First-principles data

With r²SCAN+rVV10, we obtain for the reaction La-O-H* + GaMe3 → La-O-GaMe2* + CH4 (next cycle's ligand exchange; following O-H* + LaCp3 → O-La(C5H5)2* + CpH and then O-La(C5H5)2* + H2O → O-La(C5H5)(OH)* + CpH and then O-La(C5H5)(OH)* + H2O → O-La(OH)2* + CpH; the grafted La is bonded to two O and two OH of the surface) on α-cristobalite SiO<sub>2</sub>(101) with a single-silanol density of 4.9 nm⁻² (1.63 nm² supercell) (remark: the starting surface has a lower form; charges from the smooth valence density) a Bader charge of the reacting O atom at the transition state of -1.30 e, a Bader charge of the reacting H atom at the transition state of 0.43 e, a Bader charge of the reacting Ga atom at the transition state of 1.43 e and a Bader charge of the reacting C atom at the transition state of -0.34 e.

Calculations on H segregated to the coincidence interface between Cu(111) and N-terminated wurtzite AlN(000-1) (1 solute per 0.72 nm², 13:9 surface unit cell match, twist angle 13.9°, AlN strain -2.2% and -2.2%) with DFT (PBEsol) (remark: the same calculation in r2SCAN missed its lab check; an idealized interface, with no sites tried inside the AlN; the cell's two interfaces act on each other across the thin layer; the fracture surfaces are metastable; the conductor would break within itself first) yield a Rice-Wang change in the work of separation per solute atom (negative if embrittling) (solute on the Cu fracture surface) of 0.24 eV.